Benchmark for Th3Al2 (P4/mbm)

Lattice constant a
- calculated, DFT-r2SCAN: 8.595 Å
- experiment: 8.125 Å (U3Si2 type)
- experiment: 8.13 Å (tetragonal, X-ray diffraction)
- experiment: 8.134 Å (tetragonal)

Lattice constant c
- calculated, DFT-r2SCAN: 3.731 Å
- experiment: 4.217 Å (U3Si2 type)
- experiment: 4.22 Å (tetragonal, X-ray diffraction)

Density
- calculated, DFT-r2SCAN: 9.038 g/cm³
- experiment: 8.98 g/cm³ (tetragonal, powder, experimental density)
- experiment: 8.945 g/cm³ (X-ray density)

Band gap
- calculated, r2SCAN+SOC: 0.00 eV
- calculated, DFT-r2SCAN: 0.00 eV
- calculated, DFT-PBEsol: 0.00 eV
- experiment: 0 eV (tetragonal, a metal, no gap)